Computed values

r2SCAN meta-GGA predicts that FeCoB (space group Fmmm) has a mean atoms-in-molecules (AIM) basin volume for Fe of 9.3 Å^3, a mean atoms-in-molecules (AIM) basin volume for Co of 9.7 Å^3 and a mean atoms-in-molecules (AIM) basin volume for B of 7.5 Å^3. r2SCAN+U gives FeScTeO6 (space group P4_2nm) a mean atoms-in-molecules (AIM) basin volume for Fe of 7.8 Å^3, a mean atoms-in-molecules (AIM) basin volume for Sc of 8.3 Å^3, a mean atoms-in-molecules (AIM) basin volume for Te of 8.5 Å^3 and a mean atoms-in-molecules (AIM) basin volume for O of 12.9 Å^3. r2SCAN+rVV10 gives Cs2Zn5(HPO4)6·4H2O (space group P-1) a mean atoms-in-molecules (AIM) basin volume for Cs of 36.6 Å^3, a mean atoms-in-molecules (AIM) basin volume for Zn of 10.3 Å^3, a mean atoms-in-molecules (AIM) basin volume for H of 1.7 Å^3, a mean atoms-in-molecules (AIM) basin volume for P of 2.8 Å^3 and a mean atoms-in-molecules (AIM) basin volume for O of 16.8 Å^3. r2SCAN+rVV10 gives Sr2YAlTe5 (space group Cmc2_1) a mean atoms-in-molecules (AIM) basin volume for Sr of 20.7 Å^3, a mean atoms-in-molecules (AIM) basin volume for Y of 16.4 Å^3, a mean atoms-in-molecules (AIM) basin volume for Al of 8.4 Å^3 and a mean atoms-in-molecules (AIM) basin volume for Te of 46.3 Å^3. r2SCAN+U gives Li2V6O13 (space group C2/m) a mean atoms-in-molecules (AIM) basin volume for Li of 3.7 Å^3, a mean atoms-in-molecules (AIM) basin volume for V of 7.3 Å^3 and a mean atoms-in-molecules (AIM) basin volume for O of 14.0 Å^3. r2SCAN+rVV10 predicts that C12H11BrN2O (space group P-1) has a mean atoms-in-molecules (AIM) basin volume for C of 9.9 Å^3, a mean atoms-in-molecules (AIM) basin volume for H of 6.7 Å^3, a mean atoms-in-molecules (AIM) basin volume for O of 12.7 Å^3, a mean atoms-in-molecules (AIM) basin volume for N of 15.4 Å^3 and a mean atoms-in-molecules (AIM) basin volume for Br of 36.2 Å^3. r2SCAN meta-GGA predicts that SmPdTl (space group P-62m) has a mean atoms-in-molecules (AIM) basin volume for Sm of 19.2 Å^3, a mean atoms-in-molecules (AIM) basin volume for Pd of 23.4 Å^3 and a mean atoms-in-molecules (AIM) basin volume for Tl of 26.0 Å^3. r2SCAN meta-GGA predicts that La2Ni3AuAs4 (space group P-4m2) has a mean atoms-in-molecules (AIM) basin volume for La of 20.7 Å^3, a mean atoms-in-molecules (AIM) basin volume for Ni of 13.4 Å^3, a mean atoms-in-molecules (AIM) basin volume for Au of 20.6 Å^3 and a mean atoms-in-molecules (AIM) basin volume for As of 19.6 Å^3. r2SCAN meta-GGA gives LaAg2Al4Si (space group P4/nmm) a mean atoms-in-molecules (AIM) basin volume for La of 22.6 Å^3, a mean atoms-in-molecules (AIM) basin volume for Ag of 30.1 Å^3, a mean atoms-in-molecules (AIM) basin volume for Al of 11.0 Å^3 and a mean atoms-in-molecules (AIM) basin volume for Si of 28.7 Å^3. r2SCAN meta-GGA predicts that RbNaTlF3 (space group P21/m) has a mean atoms-in-molecules (AIM) basin volume for Rb of 24.6 Å^3, a mean atoms-in-molecules (AIM) basin volume for Na of 8.7 Å^3, a mean atoms-in-molecules (AIM) basin volume for Tl of 33.9 Å^3 and a mean atoms-in-molecules (AIM) basin volume for F of 17.0 Å^3. r2SCAN meta-GGA gives TiNi9Ge2 (space group P4/mmm) a mean atoms-in-molecules (AIM) basin volume for Ti of 8.7 Å^3, a mean atoms-in-molecules (AIM) basin volume for Ni of 11.1 Å^3 and a mean atoms-in-molecules (AIM) basin volume for Ge of 12.4 Å^3. r2SCAN meta-GGA gives Mn2AgAu6 (space group C2/m) a mean atoms-in-molecules (AIM) basin volume for Mn of 11.4 Å^3, a mean atoms-in-molecules (AIM) basin volume for Ag of 15.9 Å^3 and a mean atoms-in-molecules (AIM) basin volume for Au of 19.1 Å^3.